First-principles data

Compound	Space group	Functional	Result
diniobium pentoxide	#2	r2SCAN meta-GGA	minimum niobium–oxygen bond distance d_min 1.78 Å
bismuth americium oxide BiAm3O3	#12	r2SCAN meta-GGA	electric field gradient Vzz at Bi 50.1 ×10²¹ V/m²; bismuth electric field gradient (EFG) asymmetry parameter 0.42; magnitude of CQ(Bi) 511 MHz; highest Bi NQR frequency 84.0 MHz
Sr2Au9Zn3	C222	r2SCAN meta-GGA	avg. Bader vol. (Sr) 16.7 Å3; avg. Bader vol. (Au) 22.0 Å3; avg. Bader vol. (Zn) 13.1 Å3
Zr2TaZn intermetallic	#123	r2SCAN meta-GGA	free-carrier plasma frequency 4.88 eV; r.m.s. Fermi speed 4.21 ×10⁵ m/s; product of resistivity and mean free path 9.34 ×10⁻¹⁶ Ω m²; ħω_p,min 3.63 eV; largest intraband plasma frequency 5.40 eV; ρ0λ along the best axis 7.74 ×10⁻¹⁶ Ω m²